Computed values

(11-23) grain boundary in Ru with S in hole 1 and S in hole 2 and its roomy atom taken out and its tight atom taken out
functional: r2SCAN (CP2K, on a learned potential's structure, mesh ang: 28, transmission mesh ang: 130)
RA product: 0.94 fΩ m²

Ru (10-12) grain boundary with O at interstitial site 2
functional: r2SCAN (CP2K, on a learned potential's structure, mesh ang: 28, transmission mesh ang: 130)
RA product: 0.73 fΩ m²

Ru bicrystal boundary on (20-21)
functional: r2SCAN (CP2K, on a learned potential's structure, mesh ang: 44, transmission mesh ang: 260)
RA product: 0.492 fΩ m²

Σ3(111) boundary in molybdenum with one atom removed from the tightest site per 2-fold cell
functional: r2SCAN (our DFT code, on a learned potential's structure)
RA product: 0.825 fΩ m²